Computed values

Compound	Symmetry	Case	Theory	Remark	Result
gold monocyanide (AuCN)	P6mm, #183	-	evGW0 from r²SCAN	-	minimum vertical QP gap in eigenvalue-only self-consistent GW with fixed W (evGW0) 2.73 eV
Ag2HgSnTeSe3	Cm	-	r²SCAN+rVV10	with most of the surface rearranged	particle elongation (Gibbs–Wulff construction) 1.02; equilibrium crystal shape (ECS) flatness 1.123; percentage area of the main crystallographic form in the equilibrium habit 31 %; surface energy weighted by Wulff facet area fractions 0.37 J/m^2; ΔE_f (5 nm particle) -0.141 eV/atom; sphericity of the Wulff shape 0.92
Sr2IrAl	Amm2	-	r²SCAN	-	formation energy -0.37 eV/atom
Hg3CdS4	I-42m	-	HSE06+D3	-	magnetic moment 0.00 μ_B/atom
Al3BC3	P63/mmc, #194	-	HSE06	-	formation energy -0.15 eV/atom
CoZr2P	P21/m, #11	-	r²SCAN	-	formation energy -0.96 eV/atom
In2Si2O7	C2/m	interstitial Ag	a hydrogen-like model (on r²SCAN's band mass)	a hydrogen-like estimate	donor ionization energy 0.07 eV
TaBa2N3	C2/c, #15	-	r²SCAN+rVV10	-	atomic volume 19.9 A^3/atom
Al3NiZr2 (10-11)	R-3m, #166	-	r²SCAN+rVV10	-	surface energy per unit area 2.08 J/m^2
stannite GaZn2CuSe4	-	-	a search for surface states (r²SCAN+rVV10)	may differ on a face or cut of like energy	calculated energy depth to which empty surface states extend into the bandgap 0.00 eV; calculated extent of occupied surface states into the band gap 0.00 eV; calculated combined extension of occupied and unoccupied surface states into the gap 0.00 eV
SnCaF6	Fm-3m, #225	-	HSE06	-	calculated E_g 8.14 eV
InBiS2	Cmcm, #63	-	HSE06	-	calculated E_g 0.00 eV